DFT results

| formula | symmetry | system | method | result | experiment |
|---|---|---|---|---|---|
| Ge3Sn3N8 | P-6, hexagonal | - | GGA-PBE | density 5.530 g/cm3; mean nearest-neighbour distance 1.915 Å; a-axis length 8.515 Å; c-axis length 3.280 Å; average nearest-neighbor distance at the 4-coordinate Sn site 2.044 Å | - |
| CdZnTe2 | P3m1, trigonal | - | r²SCAN | density 5.647 g/cm3; mean nearest-neighbour distance 2.701 Å; a-axis length 4.459 Å; c-axis length 7.394 Å; average nearest-neighbor distance at the 4-coordinate Zn site 2.689 Å | - |
| rocksalt strontium telluride | Fm-3m, cubic | +3% (001) biaxial strain | GGA-PBEsol | density 4.690 g/cm3; mean nearest-neighbour distance 3.284 Å; shortest center-to-vertex distance in the Sr coordination polyhedron 3.284 Å; longest Sr bond length in the first coordination shell 3.406 Å; relative change in the (001) interplanar spacing -0.715 % | unstrained SrTe (rock-salt, Fm-3m): density = 4.83 g/cm³ |
| HfZr2Se6 | I4/mmm | - | GGA-PBEsol | density 6.735 g/cm3; mean nearest-neighbour distance 2.809 Å; a-axis length 4.597 Å; c-axis length 19.48 Å; average nearest-neighbor distance at the 4-coordinate Se site 2.814 Å | - |
| titanium (Ti) | Fm-3m, cubic | - | r²SCAN | density 4.577 g/cm3; mean nearest-neighbour distance 2.907 Å; a-axis length 4.111 Å; average nearest-neighbor distance at the 12-coordinate Ti site 2.907 Å | Ti (P63/mmc): density = 4.5 g/cm³ (298 K); Ti (fcc, Fm-3m): a = 4.116 Å (film, nanostructure, nanocrystalline, ECR plasma sputtered on NaCl, X-ray and electron diffraction) |
| Co2RuPtCu4 | P4mm, tetragonal | - | GGA-PBE | density 11.10 g/cm3; mean nearest-neighbour distance 2.538 Å; a-axis length 2.654 Å; c-axis length 14.20 Å; average nearest-neighbor distance at the 12-coordinate Ru site 2.605 Å | - |
| ScSn3Si4 | Pm-3m, cubic | +0.75% (001) biaxial strain | GGA-PBE | density 4.723 g/cm3; mean nearest-neighbour distance 2.805 Å; shortest center-to-vertex distance in the Sc coordination polyhedron 2.805 Å; longest Sc bond length in the first coordination shell 2.836 Å; relative change in the (001) interplanar spacing -0.360 % | - |
| 2H-tungsten disulfide | P6_3/mmc, hexagonal | - | rev-vdW-DF2 | density 7.633 g/cm3; mean nearest-neighbour distance 2.416 Å; a-axis length 3.170 Å; c-axis length 12.40 Å; minimum nearest-neighbour distance for W 2.416 Å | density = 7.5 g/cm³ (tungstenite, hexagonal, 283 K), a = 3.16 Å (2H) |
| MgPbO2 | P4mm, tetragonal | - | rev-vdW-DF2 | density 6.087 g/cm3; mean nearest-neighbour distance 2.146 Å; a-axis length 3.996 Å; c-axis length 13.50 Å; average nearest-neighbor distance at the 4-coordinate Pb site 2.336 Å | - |
| Li4Ga4SSe7 | P3m1 | - | r²SCAN+D3(BJ) | density 4.618 g/cm3; mean nearest-neighbour distance 2.445 Å; a-axis length 3.734 Å; c-axis length 26.55 Å; average nearest-neighbor distance at the 4-coordinate Li site 2.450 Å | - |
| Bi2ScAlO6 | P4/mmm | - | GGA-PBEsol | density 8.247 g/cm3; mean nearest-neighbour distance 2.060 Å; a-axis length 3.915 Å; c-axis length 7.696 Å; average nearest-neighbor distance at the 12-coordinate Bi site 2.753 Å | - |
| Mg2HgSe2S | Cmc21 | - | r²SCAN | density 4.666 g/cm3; mean nearest-neighbour distance 2.506 Å; a-axis length 12.55 Å; unit-cell parameter b 7.265 Å; c-axis length 6.854 Å; average nearest-neighbor distance at the 4-coordinate Hg site 2.634 Å | - |